Simulation summary

At the transition-state theory on optB88-vdW//r²SCAN+rVV10 level, the reaction HfCp(NMe2)3 → Hf(C5H5)(NMe2)2* + NMe2* (HfCp(NMe2)3 = (cyclopentadienyl)tris(dimethylamido)hafnium) at a full inhibitor layer of butanal (bound by butanal → C4H7O* + ½ H2; 4.0 per nm²) on clean W(110) surface (1.48 nm² slab cell, gas phase at 10 Pa) (remark: not checked against measurements; from a constrained structure, not a true saddle; the inhibitors move aside, over an unknown barrier; with estimated vibrations) shows a log10 of the first-order rate constant for reaction of the adsorbed species, in s⁻¹, at 250 °C of -26.8.
At the r²SCAN+rVV10 level, a 4-atom Co cluster on TiN(111) capped by 1 ML O occupying the N sites of the following layer (most stable configuration found, no reaction with the surface) (remark: this method missed its lab check; an idealized termination; the reference is hcp Co, though this method puts fcc lower) shows an energy per atom relative to the bulk metal of 1.89 eV.
At the r²SCAN on HSE06 geometries level, a H–vacancy defect pair (Hᵢ–v_Ga) in β-Ga₂O₃ (C2/m) (charge -1, spin 1/2, on the Ga site with 4 O at a mean 1.84 Å, about Cs symmetry, nucleus: O with 4 Ga at 1.87 to 2.09 Å, 2.74 Å from the atom with the most spin, mean of 2 alike) (remark: in a test radical the isotropic part was over 25% off the all-electron value) shows a ¹⁷O Fermi contact term of -5.24 MHz and a ¹⁷O dipolar hyperfine coupling T (A∥ = a_iso + 2T) of -5.91 MHz.
At the RPBE on rescaled r²SCAN geometries level, a freestanding 0.64 nm (0001) film of Ru (P6₃/mmc) (d = 3 ML, current parallel to [1-100], T = 300 K) (remark: not checked against measurements) shows a conductance per unit width in the ballistic limit of 13.1 G₀/nm, a ballistic conductance per unit cross-sectional area of 1.57 ×10¹⁵ S/m², a specific ballistic conductance (G/A) divided by its bulk value of 1.13 and a conductivity normalised by its bulk value at the same constant τ of 0.959.
At the r²SCAN+rVV10 level, wurtzite GaN with 33.3% Sc on the cation sublattice (-3% biaxially strained (0001) film, disorder represented by a single Ga₃₂Sc₁₆N₄₈ SQS, concerted polarization flip through the flat-layered hexagonal structure) shows a V‡ per cation site of 23.91 Å3, a c/a (TS) of 1.685 and a calculated E_gap (at the transition state) of 2.41 eV.
According to CCSD(T)//ωB97X-D3(BJ), the gas-phase dipolar dissociation e⁻ + CoCl₂(NH₃) → CoCl₂⁻ + NH₃⁺ + e⁻ (remark: not checked against measurements) has a thermochemical threshold E_th(0 K) of 8.79 eV.
According to PBEsol on r²SCAN+rVV10 geometries, an unsupported (110) nanosheet comprising 8 cationic layers of m-HfO₂ (P21/c) (each surface carrying 1 added HCl per 38 Å²) (remark: not checked against measurements; sensitive to the arrangement of H) has an absolute vacuum-level difference between the two surfaces of 0.00 eV.
At the r²SCAN+rVV10 level, a surface Ru atom (bonded to 6 Al and 4 Ru, and to O of the adsorbate; 0.1 Å above the adsorbate-free surface's top heavy atom; one of 4 alike) beside intact adsorbed RuO4 on clean RuAl(110) (adsorbed at a surface density of 1.00 × 10¹⁴ per cm²) (remark: partly dissociated, with a bond stretched by over 18%; at best metastable, as a reacted form is lower) shows a distance from Ru to its nearest bonded Al neighbour of 2.49 angstrom, a largest bonded Ru–Al distance of 2.66 angstrom, a shortest Ru-Ru bond distance of 2.94 angstrom, a longest Ru-Ru bond distance of 3.07 angstrom and a Ru(surface)-O(adsorbate) bond distance of 2.08 angstrom.
According to HSE06, a zinc divacancy (v_Zn–v_Zn) in InGaZnO₄ (P2/m) (ordered cations, ground-state configuration in each charge state) (remark: the pair may not be bound; the supercell may bias an open shell's anisotropy; not checked against measurements) has a strain derivative of the defect formation energy, dE_f/dε, for biaxial tension in the (001) plane, q = -3, E_F at the VBM of -208 meV/% and a strain coefficient of the formation energy for uniaxial stress along [100], tension positive, charge state q = -3, E_F = VBM of -52 meV/%.
According to ωB97M-V//r²SCAN+rVV10, the reaction O-H* + GaMe3 → O-GaMe2* + CH4 (GaMe3 = trimethylgallium) on a-SiO₂ with a surface OH coverage of 4.1 per nm² (simulation cell cross-section 1.45 nm²) (remark: not checked against measurements; one patch of a glass that a learned potential made; the slab has a lower form) has a ΔE_r for forming the adsorbed products from the non-interacting reactants of -1.73 eV, a ΔE, separated reactants → separated products of -1.62 eV and an energy cost of desorbing the volatile by-product of 0.11 eV.
At the r²SCAN + spin-orbit coupling + Boltzmann transport with a constant mean free path level, B33 HfPt (Cmcm) (r2SCAN structure, axes a < c < b) (remark: the same calculation in r2SCAN missed its lab check; the lattice has imaginary phonons at 295 K in one or more functionals) shows an apparent carrier concentration from the magnitude of the mean Hall coefficient at 295 K of 7.75 ×10²² cm⁻³ and a Hall mobility μ_H at 295 K per nanometer of mean free path of 0.452 cm2/V·s.
According to detailed balance with unit sticking on RPBE//rev-vdW-DF2, adsorbed N₂ on ε-TaN(10-11) (N termination) (remark: the same calculation in rev-vdW-DF2 missed its lab check on binding energies) has a log10 of the rate constant for desorption in s⁻¹ at 200 °C of 7.2, a log10 of the rate constant for desorption in s⁻¹ at 300 °C of 8.8 and a log10 of the rate constant for desorption in s⁻¹ at 400 °C of 10.0.
According to r²SCAN-D4//rev-vdW-DF2, the sublimation Hf2(NMe2)8(s) → Hf2(NMe2)8(g) (molecular crystal, space group C2/c, 2 formula units per primitive cell) (remark: the same calculation in rev-vdW-DF2 missed its lab check on differences between like compounds) has a static sublimation energy without vibrational contributions of 128.6 kJ mol⁻¹, a ΔH_sub(298 K) of 125.8 kJ mol⁻¹ and a D4 dispersion contribution to the static sublimation energy of 87.4 kJ mol⁻¹.
At the B2GP-PLYP-D3(BJ)//ωB97X-D3(BJ) level, gaseous SrBr (name: strontium monobromide) (remark: not checked against measurements) shows a VIE of 5.65 eV, an IE_ad of 5.62 eV, a vertical electron affinity (VEA) of 1.10 eV, an adiabatic electron affinity of 1.17 eV and an anion VDE of 1.17 eV.
At the r²SCAN-D4/SMD//B3LYP-D4 with no outer waters level, the aqueous conversion of [Hg(NH3)2(H2O)3]²⁺ (trigonal bipyramidal, singlet) to [Hg(NH3)2(H2O)]²⁺ (T-shaped, singlet) (balanced by liquid water) (remark: not checked against measurements) shows a standard free energy change ΔG° at 25 °C of -2.9 kJ mol⁻¹.
At the TASK level, the SiO₂/Si(111) heterostructure (interface index 2) (remark: one small model of the interface; the same calculation in HSE06 missed its lab check) shows a VBM difference, Si minus amorphous SiO₂ of 3.40 eV and a conduction band minimum of amorphous SiO₂ relative to the Si conduction band minimum of 4.09 eV.
At the r²SCAN+rVV10 level, polar orthorhombic (Pca21) ZrO2 with Ga on 6.25% of the cation sites and compensating vacancies on 1.56% of the O sites ((111) film at +3% biaxial strain, one quasi-random Zr30Ga2O63 cell) (remark: the polar phase is strongly distorted) shows an average effective coordination number of Ga of 4.9, a mean bond length around Ga of 1.965 angstrom, an average effective coordination number of Zr of 6.4, a mean bond length around Zr of 2.141 angstrom, an average effective coordination number of O of 3.2 and a mean bond length around O of 2.132 angstrom.
At the r²SCAN ΔSCF on r²SCAN+rVV10 geometries level, an F atom (bonded to Si; F-Si 1.61 Å) of intact adsorbed SiF4 on Mo(110)-(2×1)-O (θ = 1/2, 3-fold hollow sites) (adsorbed at a surface density of 0.89 × 10¹⁴ per cm²) (remark: not checked against measurements; partly dissociated, with a bond stretched by over 18%; at best metastable, as a reacted form is lower) shows a chemical shift of the fluorine 1s binding energy relative to fluorine bonded to silicon in SiF₄ vapour, corrected by adding the work function of the adsorbate-free surface of -4.01 eV, a F 1s BE shift, initial-state part (adsorbate-free surface WF added, reference: F bonded to Si in gas-phase SiF₄) of -1.84 eV and a final-state contribution to the F 1s core-level shift relative to F bonded to Si in gas-phase SiF₄, with the work function of the adsorbate-free surface added of -2.17 eV.
At the r2SCAN level, H at an interstitial site in amorphous Ga-Zn oxide (Ga:Zn = 1:5 at. ratio) (S7 (150-atom structural model)) (remark: a learned potential made the glass; not checked against measurements; the RPA puts such levels lower in energy; the trap may ionise in a larger cell) shows a defect level +1/-1 below E_C (positive = below the CBM), with each charge state at its minimum-energy site of -0.66 eV.
According to optB88-vdW//rev-vdW-DF2, the reaction Cu(hfac)(vtms)* → Cu(CF3C(O)CC(CF3)O)(vtms)* + H* on Al-terminated θ-CuAl2(001) precovered with 5.5 CH3 per nm² (1.83 nm² cell, hfac: hexafluoroacetylacetonate, vtms: vinyltrimethylsilane, SiC5H12) (remark: the same calculation in rev-vdW-DF2 missed its lab check on clean surfaces' barriers; the surface itself rearranges; the layer rearranges into a higher form than its reference, and a lower one may exist; it may split as it lands) has a forward activation barrier from the adsorbed reactant of 2.20 eV.
At the rev-vdW-DF2 level, CH₃CH₂C(O)CHCHCHCH on the (111) surface of nickel shows a sum of net atomic Bader charges over the adsorbate of -0.91 e, a change in work function due to adsorption of one adsorbate per 0.85 nm² of -1.08 eV and a highest harmonic vibrational frequency of the adsorbate of 3020 cm-1.
At the HSE06 (relaxed in HSE06) level, N_O in amorphous In-Ga-Zn-O (In:Ga:Zn = 3:1:2) (O site, original bond lengths 1.95 Å (Ga) and 2.08, 2.19, 2.27 Å (In)) (remark: a learned potential made the glass; not checked against measurements, and a related check on crystals missed; one site in one model) shows a (+/0) defect level below the bottom of the conduction band of 0.17 eV, a (0/-) defect level below the bottom of the conduction band of 1.08 eV, a (+/-) defect level above the top of the valence band of 1.57 eV, a (+/0) defect level above the top of the valence band of 2.02 eV and a (0/-) defect level above the top of the valence band of 1.11 eV.
At the B3LYP-D4/C-PCM level, the second transition state in the aqueous oxidation of the Si-Si bond of Si(AsH2)(SiH3)(OH)-SiH3 (a cluster model of silicon with arsenic) by peracetic acid (3 further explicit waters, etchant at 1 mol/L, multistep oxidation; at this point: Si-O forms, Si-Si breaks and O-O breaks) shows a d(Si–Si) for the bond to the leaving group of 2.414 angstrom and a magnitude of the imaginary vibrational frequency of 418 cm-1.
At the ωB97X-D3(BJ) level, gaseous PbH3⁺ (singlet, cation of: lead trihydride) shows a net atomic charge of lead in the Hirshfeld scheme of 0.92 e and a net charge on each H atom from Hirshfeld population analysis of 0.03 e.
According to transition-state theory on rev-vdW-DF2//r²SCAN+rVV10 (no better than guessing on published processes), the initial uptake of GaCl3 after the inhibitor aniline (100 Pa; a layer with a one-molecule gap in each cell wherever it stays) on bare Mo(110) versus amorphous SiO2 with 4.1 OH per nm² (precursor at 10 Pa) (remark: this method missed its lab check on sticking probabilities; first steps on ideal surfaces, not a film's selectivity; one patch of a glass that a learned potential made; the slab has a lower form; this approach missed its lab check on selectivity; uptake on Mo(110) may be too high) has a log10 uptake rate on Mo(110) minus log10 uptake rate on SiO₂ at 150 °C of 1.0, a log10 uptake rate on Mo(110) minus log10 uptake rate on SiO₂ at 250 °C of 1.5 and a log10 uptake rate on Mo(110) minus log10 uptake rate on SiO₂ at 350 °C of 2.0.
At the r²SCAN+rVV10 level, the reaction O-H* + SiH2Cl2 → O-SiH2Cl* + HCl on amorphous Al2O3 with 7.2 OH per nm² (1.11 nm² cell) (remark: this method missed its lab check on barriers; includes a surface proton's move; one patch of a glass that a learned potential made; other bonds change too; the saddle covers only part of the step; the slab has a lower form) shows an activation barrier from the adsorbed state of 0.19 eV.
According to PBEsol ΔSCF on HSE06 geometries, a Si atom (bonded to 1 O at 1.63 Å and 3 C at 1.88 to 1.89 Å; 0.7 Å into the 4H-SiC from the interface at the Si face (0001) of 4H-SiC) in a stack of SiO₂/4H-SiC stack with (0001) and (000-1) interfaces (model 2) (remark: atoms' shifts narrowly missed their lab check; one small model of the interface; the frozen core made Si's shifts 12% too large in test molecules) has a Si 2p core-level shift with respect to the mean binding energy in the 4H-SiC interior of 0.58 eV, an initial-state Si 2p CLS relative to the 4H-SiC interior mean of 0.25 eV and a Si 2p final-state shift vs. the mean BE inside the 4H-SiC of 0.33 eV.
According to PBEsol, anatase-type TiO₂ containing 1 interstitial H and 1 Ti-site Dy for every 8 formula units (lowest-energy configuration found, zero stress, space group P1, axes of the ideal anatase cell with a ≤ b) (remark: not checked against measurements; the cell is polar, so this may be a frozen ferroelectric's response; includes local shifts around the defects) has a formal-charge ionic polarization of 5.6 μC cm⁻².
At the B2GP-PLYP-D3(BJ)//ωB97X-D3(BJ) level, the gas-phase dissociative ionization e⁻ + SnCl4(thf) → SnCl4 + THF⁺ + 2 e⁻ (thf: tetrahydrofuran) (remark: not checked against measurements) shows a thermochemical threshold E_th(0 K) of 9.94 eV.
According to PBEsol ΔSCF on r²SCAN+rVV10 geometries, a Si atom (bonded to 3 C and Sb; one of 3 alike) of gaseous tris(trimethylsilyl)antimony (Sb(SiMe3)3) (free gas-phase molecule) (remark: its lab check passed, but lacked some of these elements) has a Si 2p3/2 binding energy (referenced to the vacuum level, calibrated to one measured line) of 105.40 eV and a XPS chemical shift of Si 2p3/2 vs. Si bonded to 4 H in SiH₄(g) of -1.70 eV.
According to PBEsol + Boltzmann transport with a constant mean free path, SrAg₂ (Imma) (crystal structure from r²SCAN, cell edges a, b, c in order of increasing length) (remark: the same calculation in r2SCAN missed its lab check) has an apparent carrier concentration from the magnitude of the mean Hall coefficient at 295 K of 1.80 ×10²² cm⁻³ and a Hall mobility μ_H at 295 K per nanometer of mean free path of 1.90 cm2/V·s.
At the r2SCAN level, the (413) twin interface in C11b MoSi₂ (remark: not checked against measurements) shows an E_GB of 2.188 J/m2 and an area-normalised excess volume of 0.20 angstrom.